First-principles data

r2SCAN meta-GGA run on aluminum (Al) in No. 225, substitutional-interstitial Mo-H pair (Mo on the Al site), 108-site supercell, 1.77 Å apart, sharing 3 host neighbours, H beside 3 Al finished: minimum H-Al distance = 1.83 Å